At the r2SCAN level, monoclinic La$_2$Pd$_4$P$_3$ in C2 shows a DOS near E$_F$ (about ±0.4 eV) of 0.233 states/eV per atom.